Calculated properties

SiO2 (amorphous) on MoS2 (monolayer), Mo atom (bonded to 1 F at 2.19 Å and 5 S at 2.37 to 2.38 Å; bonded to the added F; 3.0 Å into the monolayer MoS2 from the other interface) at an S vacancy with added 2 F (charge +2; 1.2 Å into the monolayer MoS2 from the interface) in a stack / PBEsol ΔSCF on HSE06+D3(BJ) geometries (remark: atoms' shifts narrowly missed their lab check; one small model of the interface; a final state kept from drawing electrons into an empty level) / core-level Mo 3d binding-energy shift (relative to the mean line inside the monolayer MoS2 without the defect): 1.17 eV / initial-state part of the Mo 3d shift (relative to the mean line inside the monolayer MoS2 without the defect): 1.26 eV / final-state (screening) part of the Mo 3d shift (relative to the mean line inside the monolayer MoS2 without the defect): -0.09 eV
initially bare diamond(100), with symmetric dimers (2×1), after adsorbing 15.8 HF per nm², reaction HF(g) → HF(surface, split or whole), in-plane supercell area: 1.01 nm2 / rev-vdW-DF2//r²SCAN+rVV10 (remark: r2SCAN+rVV10 missed its lab check on metals; r2SCAN+rVV10's magnetism here may be an artefact) / mean reaction energy (from zero up to this coverage): -1.71 eV / mean reaction energy (from 11.9 per nm² up to this coverage): -0.40 eV
HfZrO4 in Pc, Si on Hf's site next to W on Hf's site, polar orthorhombic phase, Hf and Zr in alternate (001) planes, charge +1, spin 1/2, about C1 symmetry, nucleus: Si with 4 O at 1.64 to 1.69 Å, part of the defect, 4.15 Å from the atom with the most spin / HSE06 (remark: the isotropic part lacks core polarization) / isotropic ²⁹Si hyperfine coupling a: -0.04 MHz / axial ²⁹Si hyperfine coupling b (A∥ = a + 2b): -0.21 MHz
non-crystalline Ga2O3, O atom (bonded to 3 Ga; 2.38 Å from the defect) at interstitial H (charge -1; as H on metal; nearest metals Ga at 1.5 Å, Ga at 2.2 Å, Ga at 2.7 Å, Ga at 2.8 Å and Ga at 2.9 Å) / HSE06 on r²SCAN geometries (remark: such values missed their lab check; a learned potential made the glass; usually not the lowest form at this charge) / quadrupole coupling C_Q of ¹⁷O: 6.41 MHz
amorphous In-Ga-Zn oxide (In:Ga:Zn = 3:1:2), nearest metal to an H on metal at an O vacancy holding one H (charge -1; with two electrons trapped on metals) / r²SCAN (remark: such values missed their lab check, which had only other elements; a learned potential made the glass; most sites may ionize in a larger cell; some sites aren't minima in HSE06; some sites include a lasting rearrangement of the glass; most sites are probably less stable than at charge +1) / size of the quadrupole coupling C_Q of ¹¹⁵In (mean over 7 sites where that is In): 235 MHz / size of the quadrupole coupling C_Q of ¹¹⁵In (lowest of 7 sites where that is In): 132 MHz / size of the quadrupole coupling C_Q of ¹¹⁵In (highest of 7 sites where that is In): 353 MHz / scatter (1σ) of the size of the quadrupole coupling C_Q of ¹¹⁵In (over 7 sites where that is In): 80 MHz / size of the quadrupole coupling C_Q of ¹¹⁵In (mean over the 4 sites where it's bonded to 4 O and 1 H): 230 MHz / size of the quadrupole coupling C_Q of ¹¹⁵In (mean over the 3 sites where it's bonded to 5 O and 1 H): 242 MHz
a single Si adatom on Si(100)-(2×1), with one Cl on each dimer atom / PBEsol (remark: the same calculation in r2SCAN+rVV10 missed its lab check on barriers; the adatom is metastable, as it's lower once it enters or rearranges the surface; it may sink or react before it hops) / hopping diffusion barrier in the easiest direction: 0.548 eV / hopping diffusion barrier in the second easiest direction: 1.632 eV
orthorhombic Hf0.5Zr0.5O2(100) on amorphous SiO2, O atom (bonded to 1 Si at 1.61 Å, 1 Zr at 2.17 Å and 1 Hf at 2.49 Å; 2.9 Å from the defect's centre; 0.2 Å into the amorphous SiO2 from the interface) at an O vacancy with added Cl (charge 0; spin moment 1 μB; 0.6 Å into the orthorhombic Hf0.5Zr0.5O2 from the interface) in a stack / PBEsol ΔSCF on HSE06 geometries (remark: atoms' shifts narrowly missed their lab check; one small model of the interface; the alloy is an ordered stand-in; includes this model's interface dipole) / initial-state part of the O 1s shift (relative to the mean line inside the orthorhombic Hf0.5Zr0.5O2 without the defect): -0.08 eV / final-state (screening) part of the O 1s shift (relative to the mean line inside the orthorhombic Hf0.5Zr0.5O2 without the defect): 0.54 eV
amorphous In-Ga-Zn oxide (In:Ga:Zn = 2:1:3), O atom (bonded to 1 In, 2 Ga and 1 Zn at 1.93 to 2.18 Å), defect-free, quenched sample 4 / r²SCAN with semicore states (remark: such values missed their lab check; a learned potential made the glass) / quadrupole coupling C_Q of ¹⁷O: -2.19 MHz
amorphous Ga-Zn oxide (Ga:Zn = 1:1), O atom (bonded to 2 Ga and 1 Zn; 2.87 Å from the defect) at an O vacancy with one H 3.9 Å away (charge -1; as H on metal; the missing O was bonded to 3 Ga; the metals nearest to the vacant site are Ga at 1.3 Å, Ga at 1.5 Å, Zn at 1.8 Å, Zn at 3.2 Å and Zn at 3.3 Å) / HSE06 on r²SCAN geometries (remark: such values missed their lab check; a learned potential made the glass; metals trap two of the electrons) / quadrupole coupling C_Q of ¹⁷O: -5.34 MHz
Au(111) surface carrying 13.7 adsorbed fluorine atoms per nm², with no termination before adsorption, reaction 1/2 F2(g) → F(surface), in-plane supercell area: 0.87 nm2 / rev-vdW-DF2//r²SCAN+rVV10 (remark: r2SCAN+rVV10 missed its lab check; a rebuilt layer, which a real surface needn't reach) / mean reaction energy (from zero up to this coverage): -1.57 eV / mean reaction energy (from 10.3 per nm² up to this coverage): -1.49 eV
shorted parallel-plate capacitor made of (0001)-oriented WZ Ga0.67Sc0.33N and (001)-oriented, aluminum-terminated RhAl electrodes, 8 cation layers thick, ordered alloy with zigzag minority-cation chains, CsCl-type RhAl strained to match the film, abrupt interfaces, single domain / r²SCAN+rVV10 (remark: not checked against measurements) / out-of-plane polarization in the film's middle as a share of the bulk's: 105 %
electron-induced fragmentation of TiCl3(Me-amd) vapor into TiCl3 + Me-amd⁺ (rearranged) + 2 e⁻, Me-amd: N,N'-dimethylacetamidinato / B2GP-PLYP-D3(BJ)//ωB97X-D3(BJ) (remark: not checked against measurements) / thermochemical threshold energy at 0 K: 12.02 eV
unsupported ML h-BN, one impact of a neutral 25 eV Ne atom, vertical incidence, aimed 0.1 Å from the highest B, line passing 0.10 Å from an B and 1.38 Å from an N, both at z = 0 (the top), slab 0 K, depth below the host's top atom, negative above / r²SCAN molecular dynamics (remark: one trajectory, not a mean) / kinetic energy of the slab (at 0.8 fs): 0.00 eV / kinetic energy of the slab (at 5 fs): 0.00 eV / kinetic energy of the slab (at 9.3 fs): 0.01 eV / kinetic energy of the slab (at 14.5 fs): 1.29 eV / kinetic energy of the slab (at 16.4 fs): 5.09 eV / kinetic energy of the slab (at 34.2 fs): 11.78 eV
gas-phase ion-pair formation e⁻ + Pt(CO)2·C5H5N → Pt(CO)2⁻ + C5H5N⁺ + e⁻, py: pyridine / PBE0-D3(BJ)//ωB97X-D3(BJ) (remark: not checked against measurements) / thermochemical threshold energy at 0 K: 8.54 eV
the aqueous oxidation of the Si-H bond of Si(SiH3)(OH)2-H (a cluster model of silicon) by H2O2 with HF, 3 further explicit waters, etchant at 1 mol/L, its parts already together, multistep oxidation / DLPNO-CCSD(T)/CBS//B3LYP-D4 plus ωB97M-V/SMD solvation (remark: this method missed its lab check; the change with temperature is unreliable) / log10 of the Eyring rate per bond in s⁻¹ (80 °C, 1 mol/L of preassociated etchant): -4.9
reaction Ir(C2H4)2Cp(g) + 2 H2(g) → Ir(s) + 5/6 CpH(g) + 11/6 C2H4(g) + 7/6 CH4(g) / rev-vdW-DF2 (remark: this method missed its lab check, putting depositions too far uphill) / electronic reaction energy: -1.47 eV / reaction free energy with each gas at 1 bar (200 °C): -2.14 eV / reaction free energy with each gas at 1 bar (300 °C): -2.31 eV / reaction free energy with each gas at 1 bar (400 °C): -2.48 eV